First-principles data

Q: What does DFT (PBEsol) give for FeB2 in Pmmn?
A: The density is 5.73 g/cc and the Fermi-level density of states is 0.24 per eV per atom.

Q: What does r2SCAN+rVV10 give for rhombohedral rubidium germanium triiodide?
A: The density is 4.34 g/cc and the cohesive energy (E$_{coh}$) is 2.71 eV/atom.

Q: What does r2SCAN+rVV10 give for Sb$_{6}$Te$_{2}$Se in No. 166?
A: The density is 6.10 g/cc, the decomposition energy (negative if stable) is 18 meV per atom, the cohesive energy (E$_{coh}$) is 2.79 eV/atom and the Fermi-level density of states is 0.07 per eV per atom.

Task: estimate the DFT (r2SCAN) result for WMoTe$_{4}$ in No. 8.
Answer: density 8.00 g/cc, decomposition energy (negative if stable) 19 meV per atom and cohesive energy (E$_{coh}$) 3.97 eV/atom

Task: estimate the r2SCAN+rVV10 result for SiTe4 in P-4.
Answer: density 5.23 g/cc, decomposition energy (negative if stable) 102 meV per atom and cohesive energy (E$_{coh}$) 2.89 eV/atom

Q: What does DFT (r2SCAN) give for Pt2Cu4Zn in C2/m?
A: The density is 13.05 g/cc, the decomposition energy (negative if stable) is 63 meV per atom, the cohesive energy (E$_{coh}$) is 4.27 eV/atom and the Fermi-level density of states is 0.36 per eV per atom.

Task: estimate the DFT (r2SCAN) result for Hf$_{3}$Te$_{5}$S in No. 156.
Answer: density 7.22 g/cc, decomposition energy (negative if stable) 18 meV per atom, cohesive energy (E$_{coh}$) 4.84 eV/atom and Fermi-level density of states 0.13 per eV per atom

Task: estimate the DFT (r2SCAN) result for pyrochlore gadolinium hafnate.
Answer: density 8.91 g/cc, decomposition energy (negative if stable) -2 meV per atom and cohesive energy (E$_{coh}$) 7.51 eV/atom

Task: estimate the r2SCAN+D4 result for GeNb$_{9}$O$_{9}$Cl$_{20}$F in No. 1.
Answer: density 3.50 g/cc and decomposition energy (negative if stable) 22 meV per atom

Q: What does DFT (PBEsol) give for SrPbZnWO$_{6}$ in No. 82?
A: The density is 8.52 g/cc and the decomposition energy (negative if stable) is 48 meV per atom.

In experiments on BiVO4 (pucherite, Pbcn), the density is 6.57 g/cm³.
Q: What does DFT (r2SCAN) give for bismuth orthovanadate (BiVO$_{4}$) in No. 30?
A: The density is 6.92 g/cc, the decomposition energy (negative if stable) is 82 meV per atom and the cohesive energy (E$_{coh}$) is 5.09 eV/atom.

Task: estimate the DFT (r2SCAN) result for LiCa$_{4}$AlAs$_{4}$ in No. 4.
Answer: density 3.39 g/cc, decomposition energy (negative if stable) -1 meV per atom and cohesive energy (E$_{coh}$) 3.76 eV/atom

Q: What does r2SCAN+U give for KFePtO$_{4}$ in No. 10?
A: The density is 5.80 g/cc and the decomposition energy (negative if stable) is -4 meV per atom.

Task: estimate the r2SCAN+rVV10 result for PbY3Mn4Te20 in Pmm2.
Answer: density 6.09 g/cc, decomposition energy (negative if stable) 68 meV per atom, cohesive energy (E$_{coh}$) 3.47 eV/atom and Fermi-level density of states 0.31 per eV per atom

Task: estimate the DFT (r2SCAN) result for Au$_{5}$Zn$_{4}$Al in No. 123.
Answer: density 13.48 g/cc, cohesive energy (E$_{coh}$) 2.90 eV/atom and Fermi-level density of states 0.23 per eV per atom

Task: estimate the DFT (r2SCAN) result for iridium sesquioxide (Ir$_{2}$O$_{3}$) in No. 167 (NM calculation).
Answer: density 13.06 g/cc and cohesive energy (E$_{coh}$) 5.01 eV/atom